{"formula": "monoclinic HfO2", "sg": "P21/c", "case": "La on Hf's site next to interstitial Li, in its lowest form at each charge", "xc": "HSE06", "remark": "not checked against measurements", "relaxation volume (charge +1, Fermi level at the valence band top) [Å³]": 20.0, "relaxation volume (charge +1, Fermi level at the conduction band bottom) [Å³]": 20.1}
{"formula": "hexagonal boron nitride", "case": "B-site C, net spin 0 μB at charge +1 and 1 μB at charge 0", "xc": "HISS", "remark": "other motions may carry the capture; such barriers missed their lab check, and real ones can be far lower", "Marcus capture barrier (electron capture at charge +1) [eV]": 1.01}
{"formula": "the reaction N2O* → NO* + N* on Rh(111) precovered with 1.9 (Cp) per nm²", "case": "1.57 nm² cell", "xc": "RPBE//rev-vdW-DF2", "remark": "the clean surface's cell may differ in width", "energy of the transition state less that on the clean surface, both relative to the gas [eV]": -0.18}
{"formula": "polar Pca2₁ ZrO2 with cation-site fractions of 3.12% Sr and 6.25% Nb", "case": "stress-free, one quasi-random Zr29Nb2SrO64 cell, single domain, axis 1 the long one and 3 along the polarization as counted from fluorite", "xc": "r2SCAN+rVV10", "clamped-ion piezoelectric constant e33 [C/m²]": 0.66, "internal-strain part of the piezoelectric constant e33 [C/m²]": -2.37, "clamped-ion elastic constant C33 [GPa]": 417}
{"formula": "diamond-cubic germanium", "case": "N-Al pair (N(Ge)–Al(Ge)), net spin 1 μB at charge -1 and 0 μB at charge -2", "xc": "HSE06 + one-dimensional multiphonon theory", "remark": "one charge is never the lowest (negative U); the carrier changes its orbital on the way; from an extrapolated curve; other routes probably dominate; such values missed their lab check badly, and real capture can be far faster", "direct multiphonon capture cross-section at 300 K (hole capture at charge -2) [cm²]": 6.6e-15, "direct multiphonon capture cross-section at 150 K (hole capture at charge -2) [cm²]": 1.1e-14, "direct multiphonon capture cross-section at 450 K (hole capture at charge -2) [cm²]": 4.5e-15, "direct multiphonon capture coefficient at 300 K (hole capture at charge -2) [cm³/s]": 1.2e-07, "activation energy of the capture cross-section near 300 K (hole capture at charge -2) [eV]": -0.02}
{"formula": "monoclinic gallium oxide", "case": "O-Al pair (O(i)–Al(Ga)), charge +1, at a 6-fold site of Ga and a 3-fold site of O, C1 symmetry, atom: the defect's O, with 1 O and 1 Al as neighbours", "xc": "r2SCAN", "bond angle O-O-Al [degrees]": 122}
{"formula": "SiH3Cl* dissociation into SiH3* and Cl* on Si-terminated NbSi2(10-12) with 6.5 preadsorbed Br atoms per nm²", "case": "1.53 nm² cell", "xc": "rev-vdW-DF2", "remark": "this method missed its lab check on clean surfaces' barriers; the surface itself rearranges; only an estimate, as no saddle converged", "activation barrier from the adsorbed reactant [eV]": 0.94, "reverse activation barrier from the separately adsorbed products [eV]": 0.88, "energy of the transition state relative to the gas-phase reactant [eV]": 0.66}
{"formula": "amorphous InGaZnO4", "case": "O atom (neighbours Ga at 1.85 Å (which has 4 O), Zn at 2.07 Å (5 O), Zn at 2.12 Å (5 O), In at 2.18 Å (6 O)), defect-free, quenched sample 6, 1 eV broadening, energy scale calibrated to ZnO's measured peak", "xc": "r2SCAN with a full core hole", "remark": "not checked against measurements; a learned potential made the glass", "peak cross-section of the O K-edge absorption (1st of 3 peaks) [Mb]": 1.26, "peak cross-section of the O K-edge absorption (2nd of 3 peaks) [Mb]": 0.81, "peak cross-section of the O K-edge absorption (3rd of 3 peaks) [Mb]": 0.44}
{"formula": "cubic Y2O3", "sg": "Ia-3", "case": "Ge on Y's site next to Si on Y's site, charge 0, on the Y site with 6 O at 2.25 to 2.33 Å and the Y site with 6 O at 2.28 Å", "xc": "r2SCAN", "Bader charge of Y (one atom 4.7 Å from the defect's centre) [e]": 2.20, "Bader charge of Y (one atom 4.9 Å from the defect's centre) [e]": 2.20, "Bader charge of Y (one atom 5.1 Å from the defect's centre) [e]": 2.19, "Bader charge of Y (one atom 5.4 Å from the defect's centre) [e]": 2.21}
{"formula": "cubic RhAl (rhodium aluminide)", "sg": "Pm-3m, No. 221", "case": "random distribution of Ni on the Rh sublattice, 11.8 per 100 lattice sites, or 24% of the Rh sites", "xc": "PBEsol", "shortest distance from Ni to the nearest Ni [Å]": 2.94, "shortest distance from Ni to the nearest Rh [Å]": 2.88, "shortest distance from Ni to the nearest Al [Å]": 2.47, "shortest distance from Rh to the nearest Rh [Å]": 2.90, "shortest distance from Rh to the nearest Al [Å]": 2.52, "shortest distance from Al to the nearest Al [Å]": 2.73}
{"formula": "an O vacancy near the interface of amorphous Al2O3 on ZnO(11-20)", "case": "5.3 Å into the amorphous Al2O3 from interface 1, total charge 0, reaction: the O vacancy + H2 → 2 H on its cations", "xc": "r2SCAN + harmonic transition-state theory", "remark": "one path at one site in one model; only H's modes are counted; no tunnelling; not checked against measurements", "kinetic isotope effect on the forward rate, hydrogen over deuterium (at 125 °C)": 3.2, "kinetic isotope effect on the forward rate, hydrogen over deuterium (at 400 °C)": 2.5, "kinetic isotope effect on the reverse rate, hydrogen over deuterium (at 125 °C)": 2.0, "kinetic isotope effect on the reverse rate, hydrogen over deuterium (at 400 °C)": 1.6}
{"formula": "CuAu-I ordered InGaAs2", "sg": "P-4m2", "case": "Cr on Ga's site, net spin 3 μB at charge 0 and 4 μB at charge -1", "xc": "HISS", "mass-weighted displacement ΔQ between the charge states (0/-1) [amu^½ Å]": 2.72, "largest displacement of an atom between the charge states (0/-1) [Å]": 0.12}
{"formula": "third transition state in the aqueous oxidation of the Si-Si bond of SiF3-SiH2OH (a cluster model of silicon) by H2O2", "case": "3 further explicit waters, etchant at 1 mol/L, multistep oxidation; at this point: 2 Si-O bonds form, Si-Si breaks, O-O breaks and H transfer", "xc": "ωB97M-V/SMD//B3LYP-D4", "Si-Si Wiberg bond order (bond to the leaving group)": 0.65, "intrinsic atomic orbital charge on the central Si [e]": 1.74, "intrinsic atomic orbital charge on the leaving Si [e]": 0.76}
{"formula": "glassy SiO_x at x = 1.75 (Si40O70 structural model)", "case": "reaction Si-Si + HCl → Si-Cl + H-Si of one molecule with one Si-Si bond, at one 2.38 Å bond picked as typical, with the attacked Si bonded to 3 O and 1 Si, and the leaving Si to 3 O and 1 Si at angles of 107°, 108° and 118° to the bond", "xc": "r2SCAN+rVV10", "remark": "not checked against measurements; the glass is a bond-switching model", "energy of the molecule beside the bond before it reacts (relative to the free gas and the empty glass) [eV]": -0.12}
{"formula": "La-doped ferroelectric HfO2 (Pca21, 6.25% cation substitution, 1.56% of O sites vacant for charge compensation) with dopants filling adjacent (001) cation planes one after another", "case": "stress-free, Hf30La2O63 cell", "xc": "r2SCAN", "mean static permittivity (at fixed strain)": 22.8, "static permittivity along the long axis a (at fixed strain)": 20.2, "static permittivity along b (at fixed strain)": 24.1, "static permittivity along the polar axis c (at fixed strain)": 24.0}
{"formula": "amorphous 1:2:1 indium-gallium-zinc oxide", "case": "O atom (bonded to 2 In and 1 Zn; 2.53 Å from the defect) at interstitial H (charge +1; as a hydroxyl; nearest metals Zn at 2.4 Å, Ga at 2.4 Å, In at 2.6 Å, In at 2.6 Å and In at 2.7 Å)", "xc": "r2SCAN", "remark": "not checked against measurements; a learned potential made the glass; without the cell's charged background, about 0.2 eV higher per unit of positive charge; with the core hole its sign may differ", "initial-state O 1s binding-energy shift (relative to its element's mean in the defect-free film) [eV]": -0.52, "initial-state O 1s binding-energy shift (relative to the same atom without the defect) [eV]": 0.13}
{"formula": "amorphous In2O3", "case": "In atom (bonded to 5 O at 2.06 to 2.36 Å), defect-free, quenched sample 6", "xc": "r2SCAN with semicore states", "remark": "such values missed their lab check, which had only other elements; a learned potential made the glass", "quadrupole coupling C_Q of ¹¹⁵In [MHz]": -324}
{"formula": "amorphous In-Ga-O with In:Ga = 3:1", "case": "In atom (bonded to 5 O at 2.04 to 2.20 Å), defect-free, quenched sample 6", "xc": "LAK on r2SCAN geometries", "remark": "such values missed their lab check, which had only other elements; a learned potential made the glass", "quadrupole coupling C_Q of ¹¹⁵In [MHz]": 280}
{"formula": "amorphous In-Ga-Zn oxide (In:Ga:Zn = 3:1:1)", "case": "O atom (bonded to 2 In and 2 Zn; 3.33 Å from the defect) at interstitial H (charge -1; as H on metal; nearest metals Zn at 1.6 Å, In at 1.9 Å, In at 2.3 Å, Zn at 3.0 Å and Zn at 3.5 Å)", "xc": "LAK on r2SCAN geometries", "remark": "such values missed their lab check; a learned potential made the glass; usually not the lowest form at this charge; the sign means little, as η is near 1", "quadrupole coupling C_Q of ¹⁷O [MHz]": 1.69}
{"formula": "amorphous Si2N2O with surface concentrations [NH2] = 1.7 nm⁻², [OH] = 3.4 nm⁻² and [NH] = 3.4 nm⁻²", "case": "etch step (*N)(*O)2SiF + HF(g) → (*O)2SiF2 + *NH (HF breaking the Si-N back bond), at the Si that starts bonded to F at 1.59, O at 1.62, O at 1.62 and N at 1.70 Å, whose 1.70 Å bond breaks, 1.18 nm² cell", "xc": "r2SCAN+rVV10", "remark": "one patch of a glass that a learned potential made; one site of one small amorphous model; the surface is metastable, as it has a lower form", "zero-point correction to the activation barrier (from the adsorbed state) [eV]": -0.08, "zero-point correction to the transition-state energy (relative to the separated reactants) [eV]": -0.01, "zero-point correction to the adsorption energy before reaction [eV]": 0.07}
{"formula": "O interstitial near where Al2SiO5 meets the (0001) face of GaN", "case": "3.1 Å into the amorphous Al2SiO5 from interface 2, the N face, (000-1), of GaN against Al2SiO5, bonded to 1 Al + 1 O at charge +1, bonded to 1 Al + 1 Si at charge -2", "xc": "HISS", "remark": "one site in one model; includes a wider rearrangement of the stack; the defect moves or rebonds away from this site; the same calculation in HSE06 missed its lab check", "effective correlation energy U (charge -1) [eV]": -0.26}
{"formula": "clean (110) face of SnO2 in the rutile structure", "case": "F atom (in F5Mo; bonded to Mo; F-Mo 1.82 Å; one of 3 alike) of reacted MoF6 (split into F5Mo (on O and Sn) and F (on Sn)), coverage 0.78 per nm²", "xc": "r2SCAN on r2SCAN+rVV10 geometries", "remark": "other products may be lower", "Bader charge of F (ground state) [e]": -0.53, "range of the initial-state F 1s shifts over the like atoms (highest less lowest) [eV]": 0.50}
{"formula": "gaseous Mn(OH)(acac)", "case": "name: (acetylacetonato)(hydroxo)manganese", "xc": "G0W0@ωB97X-D3(BJ)//ωB97X-D3(BJ)", "remark": "not checked against measurements", "binding energy of occupied level 37 (counted from the highest, with levels of like energy grouped) [eV]": 28.9, "binding energy of occupied level 38 (counted from the highest, with levels of like energy grouped) [eV]": 31.7}
{"formula": "gaseous MgBr", "case": "name: magnesium monobromide", "xc": "binary-encounter-Bethe (BEB) theory on G0W0 levels//ωB97X-D3(BJ)", "remark": "not checked against measurements", "total electron-impact ionization cross section at 8 eV [Å²]": 0.0293, "total electron-impact ionization cross section at 10 eV [Å²]": 0.513, "total electron-impact ionization cross section at 12 eV [Å²]": 1.60, "total electron-impact ionization cross section at 15 eV [Å²]": 3.42, "total electron-impact ionization cross section at 20 eV [Å²]": 5.49, "total electron-impact ionization cross section at 30 eV [Å²]": 7.51}
{"formula": "alpha-alumina", "sg": "R-3c, No. 167", "case": "Ga-C pair (Ga(Al)–C(Al)), charge 0, spin 1/2, about C1 symmetry, nucleus: Ga with 6 O at 1.79 to 2.23 Å, part of the defect, 3.18 Å from the atom with the most spin", "xc": "PBEsol on HSE06 geometries", "remark": "this charge is never the stable one", "net spin on the atom (in its Voronoi cell) [electrons]": 0.013}
{"formula": "reaction SiN(CH3)2* → N(CH3)2* + Si* on Ni/Si-terminated NiSi(010) (axes b < a < c)", "xc": "harmonic transition-state theory on RPBE//rev-vdW-DF2", "log10 of the forward rate constant in s⁻¹ (200 °C)": 12.1, "log10 of the forward rate constant in s⁻¹ (300 °C)": 12.4, "log10 of the forward rate constant in s⁻¹ (400 °C)": 12.5, "log10 of the backward rate constant in s⁻¹ (300 °C, per site at unit coverages)": 12.8}
{"formula": "amorphous Ga-Zn-O with Ga:Zn = 2:1", "case": "Ga atom (with a share of the trapped electrons; neighbours O at 1.85, 1.85 and 2.19 Å; nearest metal Zn at 2.39 Å; 2.82 Å from the defect) at interstitial H (charge -1; as a hydroxyl; nearest metals Ga at 2.5 Å, Zn at 2.5 Å, Ga at 2.5 Å, Ga at 2.7 Å and Ga at 2.8 Å)", "xc": "LAK on r2SCAN geometries", "remark": "such values missed their lab check; a learned potential made the glass; metals trap two of the electrons", "quadrupole coupling C_Q of ⁷¹Ga [MHz]": 44.3, "field-gradient asymmetry η": 0.58}
{"formula": "VOCl3 + HI → V(OH)Cl3I (addition, gas phase)", "xc": "PW6B95-D3(BJ)//ωB97X-D3(BJ)", "remark": "not checked against measurements", "reaction enthalpy at 298 K [kJ/mol]": 59.1}
{"formula": "TaN", "sg": "P-6m2", "case": "free-standing 3.05 nm thick (10-10) film, 24 atomic layers, unlike faces with the top one Ta-terminated", "xc": "RPBE on rescaled r2SCAN geometries", "density of states at the Fermi level [states/(eV atom)]": 0.174}
{"formula": "tetragonal TiAl3 (titanium trialuminide)", "sg": "I4/mmm, No. 139", "case": "Ti-site K", "xc": "r2SCAN", "remark": "not checked against measurements", "solution energy (against bulk K and bulk Ti) [eV]": 5.54}
{"formula": "wurtzite gallium nitride", "sg": "P63mc, No. 186", "case": "N-H pair (N(i)–H(i)), net spin 0 μB at charge +2 and 1 μB at charge +1", "xc": "r2SCAN", "remark": "the pair isn't bound at some charges; one charge would lose its carrier to a band", "mass-weighted displacement ΔQ between the charge states (+2/+1) [amu^½ Å]": 1.90, "largest displacement of an atom between the charge states (+2/+1) [Å]": 0.16}
{"formula": "missing O atom near the interface of amorphous ZrO2 with amorphous Al2O3", "case": "0.6 Å into the amorphous ZrO2 from interface 1, total charge +2, reaction: H in the O vacancy + H on a nearby anion → the vacancy + H2", "xc": "HISS", "remark": "one path at one site in one model; the vacancy has moved by the end; the products have a lower arrangement; not checked against measurements", "reverse barrier [eV]": 1.19}